formula & symmetry & case & method & result \\
\hline
rhombohedral P4Se3 & R3m, #160 & temperature: 600, bands: hse06, doping: 21 & Boltzmann transport with scattering in proportion to the density of states (r2SCAN's bands fitted to HSE06's, with spin-orbit coupling) & Seebeck coefficient with 10²¹ electrons per cm³ at 600 K, with scattering in proportion to the density of states -9 μV/K; Seebeck coefficient with 10²¹ holes per cm³ at 600 K, with scattering in proportion to the density of states 143 μV/K \\
monoclinic TiS3 & P21/m, #11 & temperature: 600, bands: hse06, doping: 21 & Boltzmann transport with scattering in proportion to the density of states (r2SCAN's bands fitted to HSE06's, with spin-orbit coupling) & Seebeck coefficient with 10²¹ electrons per cm³ at 600 K, with scattering in proportion to the density of states -22 μV/K; Seebeck coefficient with 10²¹ holes per cm³ at 600 K, with scattering in proportion to the density of states 28 μV/K \\
tetragonal LiCuSc2O2Se2 & P-4m2, #115 & temperature: 600, bands: hse06, doping: 21 & Boltzmann transport with scattering in proportion to the density of states (r2SCAN's bands fitted to HSE06's, without spin-orbit coupling) & Seebeck coefficient with 10²¹ electrons per cm³ at 600 K, with scattering in proportion to the density of states -119 μV/K; Seebeck coefficient with 10²¹ holes per cm³ at 600 K, with scattering in proportion to the density of states 141 μV/K \\
rhombohedral BaCeAs2 & R-3m, #166 & temperature: 600, bands: hse06, doping: 21 & Boltzmann transport with scattering in proportion to the density of states (r2SCAN's bands fitted to HSE06's, with spin-orbit coupling) & Seebeck coefficient with 10²¹ electrons per cm³ at 600 K, with scattering in proportion to the density of states -156 μV/K; Seebeck coefficient with 10²¹ holes per cm³ at 600 K, with scattering in proportion to the density of states 21 μV/K \\
rhombohedral CsScTe2 & R-3m, #166 & temperature: 600, bands: hse06, doping: 21 & Boltzmann transport with scattering in proportion to the density of states (r2SCAN's bands fitted to HSE06's, with spin-orbit coupling) & Seebeck coefficient with 10²¹ electrons per cm³ at 600 K, with scattering in proportion to the density of states -41 μV/K \\
orthorhombic Cs2Te2 & Pbam, #55 & temperature: 600, bands: hse06, doping: 21 & Boltzmann transport with scattering in proportion to the density of states (r2SCAN's bands fitted to HSE06's, with spin-orbit coupling) & Seebeck coefficient with 10²¹ electrons per cm³ at 600 K, with scattering in proportion to the density of states -67 μV/K; Seebeck coefficient with 10²¹ holes per cm³ at 600 K, with scattering in proportion to the density of states 29 μV/K \\
cubic Li3N & - & temperature: 600, bands: hse06, doping: 21 & Boltzmann transport with scattering in proportion to the density of states (r2SCAN's bands fitted to HSE06's, with spin-orbit coupling) & Seebeck coefficient with 10²¹ electrons per cm³ at 600 K, with scattering in proportion to the density of states -58 μV/K; Seebeck coefficient with 10²¹ holes per cm³ at 600 K, with scattering in proportion to the density of states 164 μV/K \\